At the DFT-PBEsol level, Ba2ZnWS6 in Fm-3m (remark: without LO-TO splitting) shows a highest zone-center phonon of 448 cm⁻¹.
At the DFT (r2SCAN) level, AlInSbBi in Pmm2, no. 25 (remark: without LO-TO splitting) shows a highest zone-center phonon of 295 cm⁻¹.
At the PET-OMat-S (machine-learned potential) level, Lu4Al3N7 in R3m (remark: without LO-TO splitting) shows a highest zone-center phonon of 660 cm⁻¹.
According to hybrid DFT (HSE06), FeB-type MnB in Pnma, no. 62 (remark: doubtful; without LO-TO splitting) has a highest zone-center phonon of 816 cm⁻¹.
According to hybrid DFT (HSE06), CaLaZn in I4mm, no. 107 (remark: without LO-TO splitting) has a highest zone-center phonon of 146 cm⁻¹.
According to HISS, MnAlGe in I4mm, no. 107 (remark: without LO-TO splitting) has a highest zone-center phonon of 445 cm⁻¹.
According to MACE-MPA-0 (machine-learned potential), Cd4S3Se in I4/mmm (+1% uniaxial strain along [100]) (remark: without LO-TO splitting) has a highest zone-center phonon of 235 cm⁻¹.
At the PET-OMat-S (machine-learned potential) level, MgCd3Zn3Te7 in R3m, no. 160 (remark: without LO-TO splitting) shows a highest zone-center phonon of 267 cm⁻¹.